Calculated properties

| compound | system | functional | remark | lower limit of log10 of the uptake-rate ratio Ru(0001)/SiOCH at 150 °C | log10(uptake rate on Ru(0001) / uptake rate on SiOCH) at 150 °C, upper limit |
|---|---|---|---|---|---|
| clean Ru(0001) vs. SiOCH modelled as methylated a-SiO2 with 2.8 Si-CH3/nm² and 1.4 OH/nm² | initial uptake of bis(ethylcyclopentadienyl)ruthenium after the inhibitor CF3COOH (100 Pa; a layer with a one-molecule gap in each cell wherever it stays), p_precursor = 10 Pa | transition-state theory on rev-vdW-DF2//r2SCAN+rVV10 (no better than guessing on published processes) | this method missed its lab check on sticking probabilities; first steps on ideal surfaces, not a film's selectivity; one patch of a glass that a learned potential made; the limits are for a further step that takes 1 s or no time; the slab may have a lower form; this approach missed its lab check on selectivity | -0.7 | 2.2 |